DFT results

r2SCAN run on Y3ONSe2 in C2/m finished: conduction-band Fröhlich electron–phonon coupling constant = 2.32, electron polaron stabilization energy = 99 meV, electron polaron effective mass = 2.0 m_0, hole Fröhlich coupling constant = 2.26, binding energy of the hole polaron = 98 meV, polaron effective mass mp* (holes) = 2.2 m_0
r2SCAN+rVV10 and r2SCAN run on trigonal Na3InCl6 in P-31c finished: conduction-band Fröhlich electron–phonon coupling constant = 3.71, electron polaron stabilization energy = 114 meV, electron polaron effective mass = 1.7 m_0, mean LO phonon frequency ωLO = 29 meV